wurtzite GaN (P63mc), Ca on Ga's site next to Cd on Ga's site, charge -1, spin 1/2, about Cs symmetry, nucleus: Ga with 4 N at 1.90 to 1.96 Å, 3.55 Å from the atom with the most spin, mean of 2 alike by r²SCAN on HSE06 geometries (remark: the isotropic part lacks core polarization; in a test radical the isotropic part was over 25% off the all-electron value) → isotropic hf interaction constant a of ⁶⁹Ga -14.0 MHz, axial hyperfine coupling constant b of ⁶⁹Ga (with A∥ = a + 2b) 0.36 MHz
TiN(001)–monoclinic HfO₂(010)–TiN(001) sandwich structure, Ti atom (bonded to 1 O at 2.04 Å, 1 C at 2.07 Å and 4 N at 2.08 to 2.26 Å; bonded to the added C; in the electrode's outer plane) at C on N's site (in the electrode's outer plane) in a stack by PBEsol ΔSCF on r²SCAN geometries (remark: atoms' shifts narrowly missed their lab check; one small model of the interface; the stack has a lower, rebuilt form) → Ti 2p3/2 core-electron binding energy (CEBE) from the Fermi level, with one-line calibration to experiment 455.86 eV, ΔBE of Ti 2p (reference: mean line inside the electrode, defect absent) 0.34 eV, ΔE_init(Ti 2p) relative to the mean binding energy inside the electrode of the defect-free cell 0.26 eV, core-hole relaxation part of the Ti 2p chemical shift with respect to the average line inside the electrode in the pristine structure 0.08 eV
Sn at the Σ = 9 (114)[11̄0] symmetric tilt grain boundary in fcc Ir, sitting substitutionally on Ir positions, solute excess counted as 3.19 solute atoms per nm² by LAK + Landauer transport (remark: the same calculation in r2SCAN missed its lab check on pure metals' clean boundaries; a lower structure may exist; may not be converged) → change in specific resistance relative to the clean grain boundary 0.069 fΩ m², specific resistance 0.639 fΩ m², mean electron reflectivity 56.4 %, Landauer–Büttiker conductance per unit area 0.8818 ×10¹⁵ S/m²
zero-bias junction of FE ZrO₂(001) (Pca2_1) with Ti-terminated TiN(111) on both sides, 10 cation planes thick, rock-salt TiN strained to fit the film, abrupt single-domain model, polarization counted from cubic fluorite, at the interface that the polarization points toward by r²SCAN+rVV10 (remark: not checked against measurements; the film reconstructed here) → areal density of contacts between oxygen in the film and titanium in the electrode 22.5 per nm², minimum O(film)–Ti(electrode) interatomic distance d_min 2.01 Å, ⟨d⟩ of O(film)–Ti(electrode) contacts 2.15 Å, areal density of contacts between zirconium in the film and titanium in the electrode 22.5 per nm², minimum Zr(film)–Ti(electrode) interatomic distance d_min 2.74 Å, ⟨d⟩ of Zr(film)–Ti(electrode) contacts 3.19 Å
Nb-doped Cu(111)/bcc Ta(110) coincidence interface, 0.78 nm² of interface per solute atom, supercell with 14:10 surface cells, rotation angle 10.2°, in-plane strains in Ta of 3.1% and -2.7% by RPBE (remark: not checked against measurements; an idealized interface, with no sites tried inside the Ta) → minimum segregation energy over all sites, relative to a substitutional site in bulk Cu (negative if bound) -0.82 eV
CH₃OH adsorbate on Ni₂Al₃(101̄1), Al-terminated by optB88-vdW//rev-vdW-DF2 (remark: the same calculation in rev-vdW-DF2 missed its lab check) → adsorption energy E_ads (negative = bound) -0.96 eV, formation energy (gas-phase references: CH₄, H₂O, H₂) 0.19 eV
polar orthorhombic (Pca21) HfO2 with Al on 3.12% of the cation sites and H on 1.56% of the anion sites, stress-free, one quasi-random Hf31AlO63H cell, lowest unconstrained path found for polarization reversal in 32 formula units by LDA (remark: not checked against measurements) → switching barrier Eb 62.7 meV per formula unit
Cl-loss step SiBrCl* → SiBr* + Cl* on the ScSi(010) slab (Sc/Si-terminated, bulk cell edges c < a < b) by harmonic transition-state theory on r²SCAN+rVV10//rev-vdW-DF2 (remark: the same calculation in rev-vdW-DF2 missed its lab check on barriers; the barrier may be far too high, as the path may not begin at the reactant's lowest pose; the saddle is mainly another motion than the bond's breaking) → log10 of the forward rate coefficient in s⁻¹ at 200 °C 6.3, log10 of the forward rate coefficient in s⁻¹ at 300 °C 7.4, log10 of the forward rate coefficient in s⁻¹ at 400 °C 8.1